Computed values

BN in F-43m, S on N's site next to a vacancy of B, charge +1, spin 1/2, about Cs symmetry, nucleus: B with 3 N at 1.53 to 1.55 Å and 1 S at 1.88 Å, 3.1 Å from the atom with the most spin, mean of 2 alike
functional: DFT-HSE06
remark: may be spin-contaminated; in a test radical the isotropic part was over 25% off the all-electron value
isotropic hyperfine parameter a for ¹¹B: 12.7 MHz
dipolar hyperfine coupling T of ¹¹B (A∥ = a_iso + 2T): 4.46 MHz